Formula  Symmetry  System  Functional  Remark  Result
SbB2NAs2  Imm2  -  r2SCAN+D3(BJ)  -  longest B bond length in the first coordination shell 2.049 angstrom
Zr2B3  Cmcm  -1% uniaxial strain along [001]  r2SCAN  -  longest B bond length in the first coordination shell 1.849 angstrom; ⟨ε_⊥⟩ 0.153 %
Hf2Nb2B3  C2/m  -1% biaxial strain in the (001) plane  r2SCAN  -  longest B bond length in the first coordination shell 2.404 angstrom; strain perpendicular to the (001) plane 0.669 %
PuRuB4  Cmmm  +2% uniaxial strain along [010]  PBEsol  not the ground state  longest B bond length in the first coordination shell 1.883 angstrom; ⟨ε_⊥⟩ -0.382 %
Cu4AlGa2BS8  C2  -0.5% biaxial strain in the (001) plane  HSE06  -  longest B bond length in the first coordination shell 1.959 angstrom
B2ClBr5  Pm  -  HSE06+D3  -  longest B bond length in the first coordination shell 1.897 angstrom
Al3GaBP5  Cm  +2% uniaxial strain along [001]  HSE06  -  longest B bond length in the first coordination shell 2.154 angstrom; ⟨ε_⊥⟩ -0.587 %
BAlN2  Pca21  +3% biaxial strain in the (001) plane  r2SCAN  -  longest B bond length in the first coordination shell 1.648 angstrom; strain perpendicular to the (001) plane -2.655 %
BN  Fmm2  -  r2SCAN+rVV10  -  longest B bond length in the first coordination shell 1.445 angstrom
B4N2PSb  Cm  -1% biaxial strain in the (100) plane  r2SCAN+rVV10  -  longest B bond length in the first coordination shell 1.539 angstrom; strain perpendicular to the (100) plane 0.962 %
Nb3B4  Immm  +3.6% uniaxial strain along [100]  r2SCAN  -  longest B bond length in the first coordination shell 1.896 angstrom; ⟨ε_⊥⟩ -0.720 %
beta-MoB  Cmcm  +1% biaxial strain in the (100) plane  r2SCAN  -  longest B bond length in the first coordination shell 1.862 angstrom; strain perpendicular to the (100) plane -0.694 %
TiVB2  Pmc21  -  r2SCAN  -  longest B bond length in the first coordination shell 1.785 angstrom
Al3BNP3  Cm  -2% biaxial strain in the (010) plane  r2SCAN  -  longest B bond length in the first coordination shell 1.595 angstrom; strain perpendicular to the (010) plane 1.245 %
Cr6FeCoB4  Amm2  -0.8% biaxial strain in the (001) plane  r2SCAN  -  longest B bond length in the first coordination shell 2.194 angstrom; strain perpendicular to the (001) plane 0.537 %
MgB4  Pnma  -1.2% biaxial strain in the (100) plane  HSE06  -  longest B bond length in the first coordination shell 1.811 angstrom; strain perpendicular to the (100) plane 0.961 %
Fe2AlB2  Cmmm  +3.6% uniaxial strain along [100]  r2SCAN  -  longest B bond length in the first coordination shell 1.770 angstrom; ⟨ε_⊥⟩ -0.839 %
TaNi2B4  Immm  at 3 GPa  r2SCAN  -  longest B bond length in the first coordination shell 1.835 angstrom; ΔV/V -1.040 %
MnB4  Pnnm  +1.5% uniaxial strain along [100]  r2SCAN  -  longest B bond length in the first coordination shell 2.152 angstrom; ⟨ε_⊥⟩ -0.190 %
Sr2PbB3P3O15  C2  +1% uniaxial strain along [100]  r2SCAN  -  longest B bond length in the first coordination shell 1.521 angstrom; ⟨ε_⊥⟩ -0.231 %
MnBAsO  Pmc21  -  PBEsol  -  longest B bond length in the first coordination shell 1.388 angstrom
In4GaB2P7  Imm2  -  r2SCAN  -  longest B bond length in the first coordination shell 2.205 angstrom
Fe3B  Pnma  +1% uniaxial strain along [001]  PBEsol  -  longest B bond length in the first coordination shell 2.496 angstrom; ⟨ε_⊥⟩ -0.316 %
C17H22B10  P-1  at 0.5 GPa  HSE06+D3  -  longest B bond length in the first coordination shell 1.185 angstrom; ΔV/V -4.204 %